Compound; Space group; Method; Result
LaCuGa11; C2/m; DFT-r2SCAN; "field gradient Vzz (La) 8.60 ×10²¹ V/m²; field gradient's asymmetry (La) 0.57; quadrupole coupling size (La) 42.8 MHz; highest NQR line (La) 8.87 MHz; field gradient Vzz (Cu) 0.67 ×10²¹ V/m²; field gradient's asymmetry (Cu) 0.06"
Ca2NiAsN; P4/mmm; DFT-r2SCAN; "field gradient Vzz (N) -3.25 ×10²¹ V/m²; field gradient's asymmetry (N) 0.00; quadrupole coupling size (N) 1.61 MHz; highest NQR line (N) 1.20 MHz"
SrLaCuTe2S; Cmcm; r2SCAN+rVV10; "field gradient Vzz (Sr) 1.63 ×10²¹ V/m²; field gradient's asymmetry (Sr) 0.97; quadrupole coupling size (Sr) 12.0 MHz; highest NQR line (Sr) 1.85 MHz; field gradient Vzz (La) -4.99 ×10²¹ V/m²; field gradient's asymmetry (La) 0.14"
Ce3Pm4YN8; R-3m; DFT-r2SCAN; "field gradient Vzz (Y) 1.14 ×10²¹ V/m²; field gradient's asymmetry (Y) 0.00"
C12H12Cl4N2O4; C2/c; r2SCAN+rVV10; "field gradient Vzz (N) -10.4 ×10²¹ V/m²; field gradient's asymmetry (N) 0.05; quadrupole coupling size (N) 5.15 MHz; highest NQR line (N) 3.93 MHz"
Li2Ti2Ir2GaSi; P-4m2; DFT-r2SCAN; "field gradient Vzz (Li) 0.00 ×10²¹ V/m²; field gradient Vzz (Ga) -0.40 ×10²¹ V/m²; field gradient's asymmetry (Ga) 0.00; quadrupole coupling size (Ga) 1.67 MHz; highest NQR line (Ga) 0.836 MHz; field gradient Vzz (Si) 0.18 ×10²¹ V/m²"
La4Ga2O; I4/mmm; DFT-r2SCAN; "field gradient Vzz (Ga) -2.37 ×10²¹ V/m²; field gradient's asymmetry (Ga) 0.00; quadrupole coupling size (Ga) 9.80 MHz; highest NQR line (Ga) 4.90 MHz; field gradient Vzz (O) 5.13 ×10²¹ V/m²; field gradient's asymmetry (O) 0.00"
Fr2(OH)Br; P21/m; r2SCAN+rVV10; "field gradient Vzz (O) 14.4 ×10²¹ V/m²; field gradient's asymmetry (O) 0.05; quadrupole coupling size (O) 8.93 MHz; highest NQR line (O) 2.68 MHz; field gradient Vzz (H) 4.58 ×10²¹ V/m²; field gradient's asymmetry (H) 0.00"
Tl4OIBr; P21/m; r2SCAN+rVV10; "field gradient Vzz (O) -0.88 ×10²¹ V/m²; field gradient's asymmetry (O) 0.95; quadrupole coupling size (O) 0.547 MHz; highest NQR line (O) 0.146 MHz; field gradient Vzz (I) -8.11 ×10²¹ V/m²; field gradient's asymmetry (I) 0.41"
NiFe2Br8; C2/m; r2SCAN+U+rVV10; "field gradient Vzz (Ni) 1.44 ×10²¹ V/m²; field gradient's asymmetry (Ni) 0.11; quadrupole coupling size (Ni) 5.64 MHz; highest NQR line (Ni) 2.82 MHz; field gradient Vzz (Fe) -4.06 ×10²¹ V/m²; field gradient's asymmetry (Fe) 0.73"
CaLa2YRh; P4/mmm; DFT-r2SCAN; "field gradient Vzz (Ca) -0.07 ×10²¹ V/m²; field gradient's asymmetry (Ca) 0.00; quadrupole coupling size (Ca) 0.068 MHz; highest NQR line (Ca) 0.015 MHz; field gradient Vzz (La) 3.67 ×10²¹ V/m²; field gradient's asymmetry (La) 0.84"
LiFe(SeO3)2; I-42d; r2SCAN+U; "field gradient Vzz (Li) 0.147 ×10²¹ V/m²; field gradient's asymmetry (Li) 0.03; quadrupole coupling size (Li) 0.142 MHz; highest NQR line (Li) 0.071 MHz; field gradient Vzz (Fe) -1.56 ×10²¹ V/m²; field gradient's asymmetry (Fe) 0.69"
Ba2CaPtO6; Fm-3m; DFT-r2SCAN; "field gradient Vzz (Ba) 0.00 ×10²¹ V/m²; field gradient Vzz (Ca) 0.00 ×10²¹ V/m²; field gradient Vzz (Pt) 0.00 ×10²¹ V/m²; field gradient Vzz (O) 9.17 ×10²¹ V/m²; field gradient's asymmetry (O) 0.00; quadrupole coupling size (O) 5.68 MHz"
K2Tl12O7; P-3; r2SCAN+rVV10; "field gradient Vzz (K) -1.02 ×10²¹ V/m²; field gradient's asymmetry (K) 0.00; quadrupole coupling size (K) 1.49 MHz; highest NQR line (K) 0.745 MHz"
Sr2Ca3Pd2; C2/m; DFT-r2SCAN; "field gradient Vzz (Sr) 3.52 ×10²¹ V/m²; field gradient's asymmetry (Sr) 0.17; quadrupole coupling size (Sr) 26.0 MHz; highest NQR line (Sr) 4.32 MHz; field gradient Vzz (Pd) 4.12 ×10²¹ V/m²; field gradient's asymmetry (Pd) 0.27"
Ba3Al2; Cmmm; DFT-r2SCAN; "field gradient Vzz (Al) -1.64 ×10²¹ V/m²; field gradient's asymmetry (Al) 0.57; quadrupole coupling size (Al) 5.81 MHz; highest NQR line (Al) 1.65 MHz"
V4Pt2CN; P-3m1; DFT-r2SCAN; "field gradient Vzz (C) 0.07 ×10²¹ V/m²; field gradient's asymmetry (C) 0.00; field gradient Vzz (N) 0.06 ×10²¹ V/m²; field gradient's asymmetry (N) 0.00; quadrupole coupling size (N) 0.028 MHz; highest NQR line (N) 0.021 MHz"
NiRhPdSn; I-4m2; DFT-r2SCAN; "field gradient Vzz (Pd) 6.16 ×10²¹ V/m²; field gradient's asymmetry (Pd) 0.00; quadrupole coupling size (Pd) 98.3 MHz; highest NQR line (Pd) 29.5 MHz; field gradient Vzz (Sn) -4.28 ×10²¹ V/m²; field gradient's asymmetry (Sn) 0.19"
CsYBeSe3; Cmcm; r2SCAN+rVV10; "field gradient Vzz (Cs) -6.41 ×10²¹ V/m²; field gradient's asymmetry (Cs) 0.90; quadrupole coupling size (Cs) 0.531 MHz; highest NQR line (Cs) 0.104 MHz; field gradient Vzz (Y) 3.28 ×10²¹ V/m²; field gradient's asymmetry (Y) 0.34"
MnTeI; Pmmn; r2SCAN+rVV10; "field gradient Vzz (Mn) 2.83 ×10²¹ V/m²; field gradient's asymmetry (Mn) 0.25; quadrupole coupling size (Mn) 22.6 MHz; highest NQR line (Mn) 6.69 MHz; field gradient Vzz (Te) -12.5 ×10²¹ V/m²; field gradient's asymmetry (Te) 0.33"
Ca12MgCu5; Immm; DFT-r2SCAN; "field gradient Vzz (Mg) -0.44 ×10²¹ V/m²; field gradient's asymmetry (Mg) 0.97; quadrupole coupling size (Mg) 2.12 MHz; highest NQR line (Mg) 0.563 MHz"
Hf(HPO3)2; P-3m1; r2SCAN+rVV10; "field gradient Vzz (Hf) 7.41 ×10²¹ V/m²; field gradient's asymmetry (Hf) 0.00; quadrupole coupling size (Hf) 603 MHz; highest NQR line (Hf) 129 MHz; field gradient Vzz (H) 1.73 ×10²¹ V/m²; field gradient's asymmetry (H) 0.00"
Mn2Ge; P63/mmc; DFT-r2SCAN; "field gradient Vzz (Ge) -3.73 ×10²¹ V/m²; field gradient's asymmetry (Ge) 0.91; quadrupole coupling size (Ge) 17.7 MHz; highest NQR line (Ge) 2.74 MHz"
BaCu(PO4)Cl; P212121; r2SCAN+U; "field gradient Vzz (Ba) -6.84 ×10²¹ V/m²; field gradient's asymmetry (Ba) 0.54; quadrupole coupling size (Ba) 39.0 MHz; highest NQR line (Ba) 20.4 MHz; field gradient Vzz (Cu) -17.8 ×10²¹ V/m²; field gradient's asymmetry (Cu) 0.13"